Calculated properties

Compound & Space group & Case & Theory & Remark & Result & measured \\
\hline
Fe₅B₂Ge & I4/mcm & - & PBE & - & density of electronic states g(E) within roughly 0.4 eV on either side of the Fermi level 0.844 states/eV per atom; spin polarization near the Fermi level -40.00 %; maximum site-projected spin moment 2.221 μ_B & - \\
CuPb₃O₄ & Fmm2 & - & r2SCAN+rVV10 & - & net spin moment 0.00 Bohr magnetons per atom & - \\
cassiterite (tin(IV) oxide) & - & biaxial ε∥ = +2%, (001) plane & PBE & - & unit-cell edge length a 4.929 Å; cell parameter along the c axis 3.202 Å; ρ 6.435 g/cc; mean nearest-neighbour distance 2.091 Å; minimum first-shell coordination distance d_min of Sn 2.091 Å; longest Sn bond length in the first coordination shell 2.140 Å & unstrained SnO2 (P42/mnm): a = 4.74 Å; unstrained SnO2 (tetragonal, P42/mnm): density 6950 kg/m³ (293 K) \\
Li₅InP & P4/mmm & - & PBE & - & elastic stiffness c33 33.98 GPa; elastic stiffness c44 15.73 GPa; polycrystalline Poisson's ratio ν (Hill average) 0.245; polycrystalline longitudinal sound velocity 4.569 km/s; aggregate shear-wave velocity VS 2.656 km/s; θD^el 336.4 K & - \\
Ga₂Al₃BSb₆ & P3m1 & - & PET-OMAD-S (machine-learned potential) & - & ΔHf 0.06 eV/atom & - \\
ErFe₉Si₄ & I4/mcm & - & PBE & - & unit-cell edge length a 7.704 Å; cell parameter along the c axis 11.53 Å & - \\
AuSn₈Sb & C222 & biaxial ε∥ = +0.75%, (001) plane & r2SCAN & - & unit-cell edge length a 6.560 Å; lattice parameter b 12.68 Å; cell parameter along the c axis 6.680 Å; ρ 7.581 g/cc; mean nearest-neighbour distance 2.938 Å; minimum first-shell coordination distance d_min of Au 2.877 Å & - \\
RuCu₂Al₆ & Cmmm & - & PBEsol & - & ρ 4.472 g/cc; mean nearest-neighbour distance 2.496 Å; unit-cell edge length a 5.744 Å; lattice parameter b 17.43 Å; cell parameter along the c axis 5.787 Å & - \\
WMoSe₂Te₂ & P6̄m2 & - & LDA & doubtful: it includes the strain energy of another functional's geometry & ΔHf -0.35 eV/atom & - \\
Ga₂Al₂PAs₃ & P4̄m2 & - & PBE & - & ΔHf -0.44 eV/atom & - \\
MnFeCoNi5 & Pmm2 & +2.4% biaxial strain in the (001) plane & PBEsol & - & longest Fe bond length in the first coordination shell 2.536 Å; out-of-plane strain ε⊥ for the (001) orientation -2.867 % & - \\
W3Mo5 & C2/m & - & EAM (force field) & - & frequency of the lowest Γ-point optical mode (negative values denote imaginary frequencies) 113.9 cm-1 & - \\
Na₂SnPbI₆ & P4/mmm & at 1.5 GPa & PET-OMAD-S (machine-learned potential) & - & volume 43.1 Å^3/atom & - \\
ordered Ge₁.₅Si₁.₅N₄ & Pm & (100) biaxial strain, ε∥ = +1.5%, ε⊥ = 0 & PET-OMat-S (machine-learned potential) & - & strain-induced change in total energy 7.519 meV per atom; average in-plane stress (tensile positive) 6.713 GPa & - \\
WSiC₂ & P6₃mc & - & PBEsol & - & density of electronic states g(E) within roughly 0.2 eV on either side of the Fermi level 0.461 states/eV per atom & - \\
Ti₁₂Zn₂TlSn & P6̄m2 & - & r2SCAN & - & volume 17.1 Å^3/atom & - \\